Simulation summary

PbAc2CoO6 in P21/c was studied in r2SCAN+U shifted to the HSE06 gap, where its static index of refraction (electronic only) equals 2.21, its ε_∞ equals 4.87, its real part of the complex refractive index at 589 nm equals 2.31, its long-wavelength birefringence equals 0.017, its Δn at 589 nm equals 0.015 and its E_onset (direct absorption, α = 1/μm) equals 2.88 eV. Within r2SCAN meta-GGA, BeS2Zn in P-4m2 is found to have a stiffness coefficient c11 of 161 GPa, a stiffness coefficient c12 of 32.9 GPa, a stiffness coefficient c13 of 66.1 GPa, a stiffness coefficient c33 of 136 GPa, a stiffness coefficient c44 of 63.1 GPa and a stiffness coefficient c66 of 32.6 GPa.